Calculated properties

crystal & case & method & remark & smallest bond length between Si of the adsorbate and Rh of the surface [angstrom] & smallest bond length between H of the adsorbate and Rh of the surface [angstrom] & longest Si–H bond in the adsorbed species [angstrom] \\
\hline
SiH3 adsorbed on Rh(211) precovered with 1.7 acac per nm² & 1.78 nm² cell, acac: acetylacetonate & rev-vdW-DF2 & an adsorbed state may be short-lived & 2.35 & 1.65 & 1.89 \\